Computed values

According to DFT (PBE), LiPbTiH6 [F-43m] (-1% biaxial strain in the (001) plane) (remark: doubtful) has a DOS spin polarization near EF of 56.95 %.
At the DFT (PBE) level, Fe9Pt2Ni [P4/mmm] shows a DOS spin polarization near EF of -56.72 % and a highest spin magnetic moment among all atomic sites of 2.840 μB.
According to DFT (PBE), Fe4As [P-43m] has a DOS spin polarization near EF of -37.76 % and a highest spin magnetic moment among all atomic sites of 2.254 μB.
At the DFT (PBEsol) level, Hf4CrN5 [I4/m] (-3% biaxial strain in the (001) plane) shows a DOS spin polarization near EF of -1.06 % and an average of the two in-plane principal stresses (tension taken as positive) of -25.46 GPa.